With r²SCAN+rVV10//rev-vdW-DF2, we obtain for c-[C(O)CCHCH2CCHCHCH2]* + O* → c-[C(O)CCHCHCCHCHCH2]* + OH* on Rh(211) (remark: not checked against measurements; the slab's lower magnetic state isn't used) a reaction energy at infinite separation of the adsorbed species of -0.47 eV.

Calculations on atomic Ni adsorbed on Ni-terminated δ-Ni2Si(100) (axes b < a < c) with rev-vdW-DF2 yield an adsorbate net charge from Bader charge analysis of -0.10 e, a work-function difference between the surface with and without the adsorbate, one adsorbate per 1.05 nm² of -0.04 eV and a harmonic ν_max of the adsorbate of 205 cm⁻¹.